Computed values

tetragonal ZrNbN in P4/nmm, (100) face, thickness t = 8.2 Å; r2SCAN+rVV10; surface energy σ: 2.69 J/m2
Mg2PdAu6 in C2/m, (010) surface, 5.9 Å film; HSE06 (remark: doubtful: it includes the strain energy of another functional's geometry); surface energy σ: 1.16 J/m2
monoclinic PtNiZn₃ in C2/c, (001) face, thickness t = 8.6 Å; HSE12 (remark: doubtful: it includes the strain energy of another functional's geometry); surface energy σ: 1.32 J/m2
UMoC2 in Pnma, (100) surface, 11.2 Å film; MACE-MPA-0 (machine-learned potential); surface energy σ: 3.10 J/m2
Ga2AlAsTe3 in Cm, (010) surface, 6.1 Å film; r²SCAN; surface energy σ: 0.45 J/m2
beta-WB, (100) face, thickness t = 4.7 Å; SevenNet-0 (machine-learned potential); surface energy σ: 2.83 J/m2
tetragonal BeZn₃Se₄ in I4̄2m, (100) face, thickness t = 8.3 Å; WC (remark: doubtful: it includes the strain energy of another functional's geometry); surface energy σ: 1.26 J/m2
rhombohedral W₆Ni₇ in R3̄m, (101̄1) face, thickness t = 4.0 Å; r²SCAN; surface energy σ: 3.20 J/m2
orthorhombic Au₅Cu in Amm2, (010) face, thickness t = 8.5 Å; HSE06 (remark: doubtful: it includes the strain energy of another functional's geometry); surface energy σ: 1.03 J/m2
L21 VRu₂Ga, (110) face, thickness t = 8.4 Å; PBEsol; surface energy σ: 2.65 J/m2
tetragonal Ag₄SnSb in P4/mmm, (110) face, thickness t = 10.5 Å; HSE06 (remark: doubtful: it includes the strain energy of another functional's geometry); surface energy σ: 0.27 J/m2
tetragonal ordered Hf₀.₂₅Zr₀.₇₅N in P4/mmm, (110) face, thickness t = 4.5 Å; HSE06 (remark: doubtful: it includes the strain energy of another functional's geometry); surface energy σ: 1.57 J/m2
LaPtPdAl2 in P4/nmm, (100) surface, 4.4 Å film; PET-MAD-S 1.6 (machine-learned potential); surface energy σ: 1.30 J/m2
orthorhombic Ba₂AuSe in Pmmn, (001) face, thickness t = 9.4 Å; HSE06 (remark: doubtful: it includes the strain energy of another functional's geometry); surface energy σ: 0.51 J/m2
cubic Cs₂LiFeCl₆ in Fm3̄m, (110) face, thickness t = 7.1 Å; PBEsol (remark: not the ground state); surface energy σ: 0.16 J/m2
orthorhombic MnNiGe, (010) face, thickness t = 7.3 Å; N12 (remark: doubtful: it includes the strain energy of another functional's geometry); surface energy σ: 2.38 J/m2
trigonal ZnNbF₆ in P312, (112̄0) face, thickness t = 12.5 Å; LDA (remark: doubtful: it includes the strain energy of another functional's geometry); surface energy σ: 1.12 J/m2
PtPdCu2 in Fm-3m, (110) surface, 4.2 Å film; LDA (remark: doubtful: it includes the strain energy of another functional's geometry); surface energy σ: 2.02 J/m2
monoclinic PtPd₃P in C2/m, (110) face, thickness t = 10.6 Å; PBEsol; surface energy σ: 1.92 J/m2
cubic IrRhZnAl in F4̄3m, (110) face, thickness t = 10.5 Å; optB88-vdW; surface energy σ: 2.09 J/m2
BaAgZn2 in R-3m, (11-20) surface, 9.0 Å film; optB88-vdW (remark: doubtful: it includes the strain energy of another functional's geometry); surface energy σ: 0.68 J/m2
hexagonal WRh₃ in P6₃/mmc, (101̄1) face, thickness t = 12.7 Å; PBEsol; surface energy σ: 3.27 J/m2
YNb2B6 in P6/mmm, (10-10) surface, 4.7 Å film; PBEsol; surface energy σ: 4.08 J/m2
Mg2ScPd2 in P-3m1, (0001) surface, 11.0 Å film; PBEsol; surface energy σ: 0.83 J/m2